Calculated properties

* tetragonal P5 Ti4 in No. 87: r2SCAN ΔE_f -1.02 eV/atom
* trigonal C5 Mo1 Si3 Ti1 in No. 156: PBEsol N(E) within ~0.4 eV of E_F 0.337 states/eV per atom
* monoclinic Ag3 Mg2 Sc3 in No. 12, neutral Sc monovacancy (next to 8 Ag and 6 Sc), 32-atom simulation cell, with respect to the elemental phases: PET-OMat-S (machine-learned potential) E_form 1.47 eV
* tetragonal Cl1 Mn1 O3 Sr2(100) slab in No. 129, 3.9 Å thick: HISS (remark: doubtful: this k-mesh is coarse for a metal) CBM depth below vacuum 3.36 eV